Computed values

[r2SCAN] La2YSn (P4/mmm): 5d-projected electron count per La site in the occupied bands = 2.4, La 5d-band center vs. EF (occupied states) = -1.32 eV, 4f-projected electron count per La site in the occupied bands = 0.1, La 4f-band center vs. EF (occupied states) = -0.88 eV, 4d-projected electron count per Y site in the occupied bands = 1.9, Y 4d-band center vs. EF (occupied states) = -1.24 eV
[r2SCAN] Nb2Ta2Ti3 (C2/m): 3d-projected electron count per Ti site in the occupied bands = 2.8, Ti 3d-band center vs. EF (occupied states) = -1.13 eV, 5d-projected electron count per Ta site in the occupied bands = 4.1, Ta 5d-band center vs. EF (occupied states) = -1.65 eV, 4d-projected electron count per Nb site in the occupied bands = 4.4, Nb 4d-band center vs. EF (occupied states) = -1.73 eV